{"compound": "orthorhombic AISe (100)", "system": "11.0 Å film", "method": "rMS-RPBEl", "remark": "doubtful: it includes the strain energy of another functional's geometry", "E_surf [J/m^2]": 0.18}
{"compound": "VTiC (110)", "space_group": "I41md", "system": "6.4 Å film", "method": "r2SCAN meta-GGA", "E_surf [J/m^2]": 2.22}
{"compound": "TaIrRh", "space_group": "P63/mmc", "system": "(10-10) surface, 7.6 Å film", "method": "vdW-DF2", "remark": "doubtful: it includes the strain energy of another functional's geometry", "E_surf [J/m^2]": 1.83}
{"compound": "Ba4CaF10", "space_group": "I4/m", "system": "(100) surface, 9.5 Å film", "method": "DFT-LDA", "remark": "doubtful: it includes the strain energy of another functional's geometry", "E_surf [J/m^2]": 1.13}
{"compound": "Pd2Ta (100)", "space_group": "Immm", "system": "5.7 Å film", "method": "r2SCAN+SOC", "remark": "doubtful: it includes the strain energy of another functional's geometry", "E_surf [J/m^2]": 2.41}
{"compound": "Co6BSn2 (111)", "space_group": "Fm-3m", "system": "17.2 Å film", "method": "HSE06 hybrid DFT", "remark": "doubtful: it includes the strain energy of another functional's geometry", "E_surf [J/m^2]": -1.66}
{"compound": "Hg3S2Te (010)", "space_group": "Cc", "system": "13.0 Å film", "method": "DFT (PBEsol)", "E_surf [J/m^2]": 0.19}
{"compound": "Ag3Te (10-10)", "space_group": "P63/mmc", "system": "10.7 Å film", "method": "HSE06 hybrid DFT", "remark": "doubtful: it includes the strain energy of another functional's geometry", "E_surf [J/m^2]": 0.18}
{"compound": "Zn2Au4LaMg (10-10)", "space_group": "R-3m", "system": "5.1 Å film", "method": "PET-MAD-S 1.6 (machine-learned potential)", "E_surf [J/m^2]": 1.00}
{"compound": "Ag2CdSiSe2Te2", "space_group": "Fmm2", "system": "(110) surface, 9.1 Å film", "method": "HSE06 hybrid DFT", "E_surf [J/m^2]": 0.35}
{"compound": "CoRuZrSc (110)", "space_group": "P4mm", "system": "9.0 Å film", "method": "mBEEF", "remark": "doubtful: it includes the strain energy of another functional's geometry", "E_surf [J/m^2]": 2.05}
{"compound": "AgAlSe2 (silver aluminium diselenide)", "space_group": "R-3m", "system": "(10-10) slab, 5.4 Å film", "method": "PET-MAD-S 1.6 (machine-learned potential)", "E_surf [J/m^2]": 0.76}
{"compound": "KNO2", "space_group": "P21/c", "system": "(001) surface, 10.1 Å film", "method": "MACE-MPA-0 (machine-learned potential)", "E_surf [J/m^2]": 0.14}
{"compound": "GaHg2CsSe4 (001)", "space_group": "I222", "system": "13.7 Å film", "method": "PET-OMat-S (machine-learned potential)", "E_surf [J/m^2]": 0.07}
{"compound": "HfBi2FeO6 (010)", "space_group": "P21/c", "system": "6.0 Å film", "method": "PET-OMat-S (machine-learned potential)", "E_surf [J/m^2]": 0.59}
{"compound": "RuRh4", "space_group": "R-3m", "system": "(10-11) surface, 9.2 Å film", "method": "r2SCAN meta-GGA", "E_surf [J/m^2]": 2.71}
{"compound": "Al2ScSi (100)", "space_group": "I-4m2", "system": "3.9 Å film", "method": "PET-MAD-S 1.6 (machine-learned potential)", "E_surf [J/m^2]": 1.22}
{"compound": "Nb2Ta2HfC5 (100)", "space_group": "C2/m", "system": "10.6 Å film", "method": "HSE06 hybrid DFT", "remark": "doubtful: it includes the strain energy of another functional's geometry", "E_surf [J/m^2]": 2.44}
{"compound": "Cu3Ni (11-20)", "space_group": "R-3m", "system": "6.2 Å film", "method": "r2SCAN meta-GGA", "E_surf [J/m^2]": 2.05}
{"compound": "Pt2NiZn", "space_group": "I4/mmm", "system": "(100) surface, 3.9 Å film", "method": "TM", "remark": "doubtful: it includes the strain energy of another functional's geometry", "E_surf [J/m^2]": 2.35}
{"compound": "LiRbGeF6 (11-20)", "space_group": "P312", "system": "5.2 Å film", "method": "HSE06 hybrid DFT", "E_surf [J/m^2]": 0.25}
{"compound": "ZnBeTe2 (110)", "space_group": "I-42d", "system": "4.1 Å film", "method": "TM", "remark": "doubtful: it includes the strain energy of another functional's geometry", "E_surf [J/m^2]": 0.38}
{"compound": "Sn3In (100)", "space_group": "I4/mmm", "system": "7.0 Å film", "method": "DFT (PBEsol)", "E_surf [J/m^2]": 0.48}
{"compound": "VHfGe (001)", "space_group": "P4/nmm", "system": "21.6 Å film", "method": "DFT (PBEsol)", "E_surf [J/m^2]": 2.44}
{"compound": "Sc2Se2Te (100)", "space_group": "Immm", "system": "7.8 Å film", "method": "DFT (PBEsol)", "E_surf [J/m^2]": 0.83}
{"compound": "LaIrIn2", "space_group": "Cmcm", "system": "(010) surface, 10.2 Å film", "method": "BEEF-vdW", "remark": "doubtful: it includes the strain energy of another functional's geometry", "E_surf [J/m^2]": 0.82}
{"compound": "Pt3Fe (100)", "space_group": "I4/mmm", "system": "7.7 Å film", "method": "MEAM (force field)", "E_surf [J/m^2]": 2.60}
{"compound": "L21 AlCo2Ti (110)", "system": "8.1 Å film", "method": "EAM (force field)", "E_surf [J/m^2]": 1.44}
{"compound": "Au5Y4La (110)", "space_group": "P4/mmm", "system": "10.0 Å film", "method": "PET-OMat-S (machine-learned potential)", "E_surf [J/m^2]": 0.79}
{"compound": "Mn7Zr6 (10-11)", "space_group": "R-3m", "system": "4.2 Å film", "method": "r2SCAN meta-GGA", "E_surf [J/m^2]": 2.27}
{"compound": "ZnLaPS (11-20)", "space_group": "R-3m", "system": "8.6 Å film", "method": "HISS", "remark": "doubtful: it includes the strain energy of another functional's geometry", "E_surf [J/m^2]": 0.54}
{"compound": "Ag4BaAs2 (001)", "space_group": "P42/mnm", "system": "10.7 Å film", "method": "PET-MAD-S 1.6 (machine-learned potential)", "E_surf [J/m^2]": 0.74}